Simulation summary

the gas-phase reaction [AlMe2(OH)]2 → 2 AlMe2(OH) by a collision-limit estimate on r2SCAN-D4//PBE0-D3(BJ) (remark: not checked against measurements) => log10 of an upper bound on the high-pressure rate constant in s⁻¹ (200 °C) -5.3, log10 of an upper bound on the high-pressure rate constant in s⁻¹ (300 °C) -0.9, log10 of an upper bound on the high-pressure rate constant in s⁻¹ (400 °C) 2.2
bare W(110), MoF6 adsorbed on a full inhibitor layer of 3-hexyne (bound by hexyne → C6H9* + ½ H2; 3.4 per nm²), 1.48 nm² cell, gas at 10 Pa by transition-state theory on rev-vdW-DF2//r2SCAN+rVV10 (remark: not checked against measurements; each molecule is taken to wait as the bound ion; the adsorbed precursor is ionized, so this holds only at about one per cell; with estimated vibrations) => log10 of the equilibrium fractional coverage by the intact molecule, ignoring reactions (400 °C) -4.0
acid ionization of [Cu(SO4)(H2O)5] to [Cu(SO4)(OH)(H2O)3]⁻ and H⁺ with loss of H2O in aqueous solution, ligand, in any protonation state: sulfate by ωB97M-V/C-PCM//B3LYP-D4 with no outer waters and a literature proton hydration energy (remark: the same calculation in ωB97M-V/SMD missed its lab check) => pKa at 25 °C 6.4
InGaZnO4 (amorphous, quench rate = 3 K/ps), O atom (bonded to 2 Ga and 2 Zn; to 2 Ga and 1 Zn without the defect; 3.68 Å from the defect) at interstitial H (charge -1; as a hydroxyl; nearest metals Ga at 2.4 Å, Zn at 2.5 Å, Zn at 2.6 Å, In at 2.7 Å and In at 2.8 Å) by LAK on r2SCAN geometries (remark: such values missed their lab check; a learned potential made the glass; metals trap two of the electrons, and in HSE06 such forms are almost never as stable as charge +1; includes a lasting rearrangement of the glass) => quadrupole coupling C_Q of ¹⁷O 2.74 MHz
alpha-quartz SiO2, pair made of an oxygen self-interstitial and an oxygen self-interstitial, charge +1, spin 1/2, about C2 symmetry, nucleus: Si with 4 O at 1.60 to 1.64 Å, 2.75 Å from the atom with the most spin, mean of 2 alike by DD-PBE0 on HSE06 geometries => net spin on the atom (in its Voronoi cell) 0.000 electrons
diamond cubic Si [Fd-3m], interstitial C, charge -1, spin 1/2, about Cs symmetry, nucleus: Si with 4 Si at 2.36 to 2.44 Å, 5.72 Å from the atom with the most spin by r2SCAN on HSE06 geometries (remark: the isotropic part lacks core polarization) => isotropic ²⁹Si hyperfine coupling a -75.9 MHz, axial ²⁹Si hyperfine coupling b (A∥ = a + 2b) -3.95 MHz
a-InGaZnO (In:Ga:Zn = 1:3:6), 84 O atoms, pristine, quenched model 4 by r2SCAN with semicore states (remark: such values missed their lab check; a learned potential made the glass) => mean size of the quadrupole coupling C_Q of ¹⁷O (over all) 3.49 MHz, mean size of the quadrupole coupling C_Q of ¹⁷O (over the 32 bonded to 3 metals) 4.86 MHz, mean size of the quadrupole coupling C_Q of ¹⁷O (over the 52 bonded to 4 metals) 2.65 MHz
(NH2 + H)/AlN(10-10) (one Al-NH2 bond per top Al, one N-H bond per top N), surface N atom (bonded to 3 Al, and to Al of the adsorbate; 1.7 Å below the adsorbate-free surface's top heavy atom) beside the adsorbed product of the step N-H* + AlMe2Cl → N-AlMeCl* + CH4, surface coverage 1.08 nm⁻² by r2SCAN+rVV10 (remark: the product may have lower forms) => shortest bond length N-Al 1.89 Å, longest bond length N-Al 1.91 Å, bond length N-Al (to the adsorbate) 1.91 Å
an extra Cu atom in hydrogenated amorphous carbon (a-C:H) with 36% H, charge 0, mean over cells' lowest sites by r²SCAN (remark: this method missed its lab check; the glass is a bond-switching model) => distance from Cu to its nearest atom 2.00 Å
amorphous Si3N4 with 4.3 NH2 and 4.3 NH per nm², reaction N-H* + Ru(tmm)(CO)3 → N-Ru(CO)3(tmm·H)* (Ru(tmm)(CO)3 = tricarbonyl(trimethylenemethane)ruthenium) at a full inhibitor layer of 2,2,6,6-tetramethyl-3,5-heptanedione (enol) (bound by Hthd + NH2* → C11H19O2* + NH3; 1.7 per nm²), 1.16 nm² cell, gas at 10 Pa by transition-state theory on r2SCAN+rVV10 (remark: not checked against measurements; from a constrained structure, not a true saddle; its edge-sharing tetrahedra may be unusually reactive; one patch of a glass that a learned potential made; the final products' energy is unknown; the slab has a lower form; with estimated vibrations) => log10 of the net rate per site in s⁻¹, ignoring competing reactions (150 °C) -46.7, log10 of the net rate per site in s⁻¹, ignoring competing reactions (250 °C) -37.8, log10 of the net rate per site in s⁻¹, ignoring competing reactions (350 °C) -31.8
Ge [Fd-3m], 60° perfect dislocation, Burgers vector 1/2⟨110⟩, line along ⟨110⟩, glide plane (111), core structure: glide set, with a 5/7 ring and a single period, dipole array with cores 20 Å apart by dielectric-dependent r2SCAN hybrid on r2SCAN geometries (remark: not checked against measurements; the cell has little or no gap, so it may not be converged) => line energy (core and elastic parts) 1.051 eV/Å
CH2C(O)CHCCHC adsorbed on the Rh (111) facet by rev-vdW-DF2 => net Bader charge on the adsorbate -0.91 e, work function change on adsorption (one adsorbate per 1.01 nm²) -0.52 eV, highest harmonic wavenumber of the adsorbate 3069 cm-1
second intermediate in the aqueous cleavage of the Ge-Ge bond of Ge(SiH3)2(OH)-GeH3 (a cluster model of SiGe) by HF2⁻, 3 further explicit waters, etchant at 1 mol/L, direct path with no adduct; at this point: with the bond broken and a new group on the center by B3LYP-D4/C-PCM => Ge-Ge distance (bond to the leaving group) 4.998 Å
Si27C18O45H54 supercell representing low-k OSG (SiCOH) with 2 terminal methyls per 3 Si, one HF molecule, most stable site in a single supercell, center 1.47 Å from the nearest unperturbed host atom, shortest guest–host distance d(H–O) = 1.62 Å by r2SCAN on r2SCAN+rVV10 geometries (remark: not checked against measurements; the glass is a bond-switching model) => solution energy (from the free gas, negative if bound) -0.47 eV
Rh-substituting Mo at the [001] symmetric tilt Σ5 (310) grain boundary in CsCl-type RhAl, Γ = 1/0.84 atoms/nm² by GGA-PBEsol (remark: not checked against measurements) => Rice-Wang change in the work of separation per solute atom (negative if embrittling) (solute at its most stable site on either fracture surface) 0.82 eV
hydroxylated wurtzite ZnO(0001), with 5.6 bridging OH per nm², reaction O-H* + SiMe3(NMe2) → O-SiMe3* + HNMe2 (SiMe3(NMe2) = (dimethylamino)trimethylsilane), 1.08 nm² cell by rev-vdW-DF2//r2SCAN+rVV10 (remark: not checked against measurements; the polar slab has an unscreened field) => reaction energy (from the separated reactants to the adsorbed products) -1.30 eV, reaction energy (from the separated reactants to the separated products) -0.81 eV, reaction energy (from the separated reactants to the separated products, with the surface annealed) -0.87 eV, desorption energy of the gaseous product 0.50 eV
decomposition of chemisorbed or physisorbed PH2 to surface-bound PH and H on Ni/Si-terminated NiSi(111) by harmonic transition-state theory on r2SCAN+rVV10//rev-vdW-DF2 (remark: the same calculation in rev-vdW-DF2 missed its lab check on barriers; the surface itself rearranges) => log10 of the forward rate constant in s⁻¹ (200 °C) 10.9, log10 of the forward rate constant in s⁻¹ (300 °C) 11.2, log10 of the forward rate constant in s⁻¹ (400 °C) 11.4, log10 of the backward rate constant in s⁻¹ (300 °C, per site at unit coverages) 5.4
reaction ReBr(g) → Re(g) + Br(g) by B2GP-PLYP-D3(BJ)//ωB97X-D3(BJ) (remark: not checked against measurements; includes a large, rough spin-orbit shift; a ground state's spin is unsure) => bond dissociation energy at 0 K 2.51 eV
gas-phase reaction Ta(allyl)Cl4 → TaCl4 + allyl by PBE0-D3(BJ) (remark: not checked against measurements) => bond dissociation enthalpy at 298 K 173.3 kJ/mol, reaction entropy at 298 K and 1 bar 182 J/(mol K)
CH2C(O)N* → CH2* + NCO* on Cu(111) by RPBE//rev-vdW-DF2 (remark: not checked against measurements) => reaction energy (each species adsorbed separately) -0.51 eV
Si vacancy near the SiO2/Si(111) interface, site bonded to 1 O + 3 Si, 0.9 Å into Si from interface 1 by TASK (remark: one site in one model; shallow levels aren't counted; probably a metastable form) => stable charge with the Fermi level at the CBM of Si -1 e
NH3* → NH2* + H* on Mo(110) precovered with 8.0 O/nm², 1.12 nm² surface supercell by harmonic transition-state theory on r2SCAN+rVV10//rev-vdW-DF2 (remark: the same calculation in rev-vdW-DF2 missed its lab check on clean surfaces' barriers) => log10 of the forward rate constant in s⁻¹ (200 °C) 3.7, log10 of the forward rate constant in s⁻¹ (300 °C) 5.2, log10 of the forward rate constant in s⁻¹ (400 °C) 6.3, log10 of the backward rate constant in s⁻¹ (300 °C, per site at unit coverages) 1.1
TiO2 (brookite, 16 f.u.) with Ba-for-Ti substitution (×1) and O vacancy (×1), most stable configuration found, fully relaxed cell, P1 symmetry by r2SCAN+rVV10 (remark: not checked against measurements; the brookite cell is partly reconstructed; the brookite cell's phonons weren't tested) => shortest lattice constant 5.156 Å, middle lattice constant 5.460 Å, longest lattice constant 9.314 Å, volume per formula unit 32.78 Å³, largest displacement from an ideal site 1.18 Å
gas-phase dissociation AsMe2(iPr)⁺ → AsMe2 + iPr⁺ by ωB97M-V//ωB97X-D3(BJ) (remark: not checked against measurements) => dissociation energy at 0 K 1.99 eV